DFT results

zinc aluminum sulfide (ZnAl₂S₄) in I4̄, (001) surface, terminated by a half layer of Al, with 2 S beneath, from the bulk band edges by hybrid DFT (HSE06) -> electron affinity 4.39 eV
AgPdF6 in P-1, (111) surface, ending in 0.5 F (out of AgPdF2) over half a plane of F, half a plane of AgPdF2, half a plane of F, 2 F, AgPdF1.5 (out of AgPdF2) and 2 F, from the bulk band edges by hybrid DFT (HSE06) -> electron affinity 8.14 eV
YAl₃Cl₁₂ in P3₁12, (101̄0) surface, terminated by 2 Cl, with 2 Al, 4 Cl, 2 Cl, Y (out of YCl₂) and 4 Cl beneath, from the bulk band edges by hybrid DFT (HSE06) -> electron affinity 3.96 eV
MgZnSe2 in P-4m2, (112) surface, ending in MgZnSe2 over MgZnSe2, from the bulk band edges by r²SCAN+rVV10 -> electron affinity 3.83 eV
Ca₄PNSe in Cmcm, (010) surface, Ca-terminated, with Ca and PSe beneath, from the bulk band edges by hybrid DFT (HSE06) -> electron affinity 1.85 eV
manganese(II) metaphosphate (MnP₂O₆) in C2/c, (100) surface, O-terminated, with P beneath, from the bulk band edges by hybrid DFT (HSE06) -> electron affinity 2.62 eV
Ag2GaAlS4 in I-4, (101) surface, ending in S over Al, from the bulk band edges by DFT (r2SCAN) -> electron affinity 4.27 eV
Hf₃Ni₄Sb₄ in I4̄2m, (001) surface, terminated by a half layer of Ni, with HfSb₂ beneath, from the bulk band edges by hybrid DFT (HSE06) -> electron affinity 4.04 eV
scheelite-type KTcO4 in I41/a, (101) surface, ending in O over O, Tc and O, from the bulk band edges by hybrid DFT (HSE06) -> electron affinity 5.02 eV
Y2(CN2)3 in R-3c, (11-20) surface, ending in CN4 over 2 C, from the bulk band edges by DFT (r2SCAN) -> electron affinity 2.60 eV
copper(II) diselenite (CuSe₂O₅) in C2/c, (110) surface, O-terminated, with Se and 2 O beneath, from the bulk band edges by hybrid DFT (HSE06) -> electron affinity 3.13 eV
CoNbO4 in C2/m, (010) surface, ending in CoNbO4 over CoNbO4, from the bulk band edges by hybrid DFT (HSE06) -> electron affinity 4.19 eV
Ag₂In₂SeS₃ in C2, (201̄) surface, Ag-terminated, with S beneath, from the bulk band edges by hybrid DFT (HSE06) -> electron affinity 4.82 eV
RuSbTe in P2₁, (100) surface, SbTe-terminated, with 2 Ru beneath, from the bulk band edges by hybrid DFT (HSE06) -> electron affinity 3.79 eV
LaB2O4Cl in P-1, (010) surface, ending in Cl over La, O and O, from the bulk band edges by hybrid DFT (HSE06) -> electron affinity 1.61 eV
Ca₄ZrN₄ in P1̄, (011̄) surface, Ca-terminated, with N and Ca beneath, from the bulk band edges by DFT (r2SCAN) -> electron affinity 0.88 eV
TaVO₄ in C2/m, (010) surface, TaVO₄-terminated, with TaVO₄ beneath, from the bulk band edges by r²SCAN+U -> electron affinity 3.62 eV
Ag₂Al₂Se₃S in C2, (201̄) surface, Ag-terminated, with S beneath, from the bulk band edges by hybrid DFT (HSE06) -> electron affinity 3.77 eV
diselenium pentoxide (Se₂O₅) in P2₁/c, (101̄) surface, terminated by a half layer of O, with O, O, SeO, a half layer of O and Se beneath, from the bulk band edges by r²SCAN+rVV10 -> electron affinity 5.17 eV
rossite CaV₂O₆·4H₂O, (001) surface, H-terminated, with H and O beneath, from the bulk band edges by hybrid DFT (HSE06) -> electron affinity 4.88 eV
La6WO12 in R-3, (21-34) surface, ending in 2 O over La6WO8, from the bulk band edges by hybrid DFT (HSE06) -> electron affinity 1.14 eV
dipotassium tetrachlorocobaltate (K₂CoCl₄) in P2₁/c, (001) surface, K-terminated, with Cl beneath, from the bulk band edges by hybrid DFT (HSE06) -> electron affinity 1.67 eV
YBiO4 in C2/c, (021) surface, ending in half a plane of O over O, half a plane of O and O, from the bulk band edges by DFT (r2SCAN) -> electron affinity 5.35 eV
Mg₃NiO₄ in Pm3̄m, (310) surface, terminated by NiO (out of MgNiO₂), with a half layer of Mg₂O₂ and MgNiO₂ beneath, from the bulk band edges by r²SCAN+U -> electron affinity 1.78 eV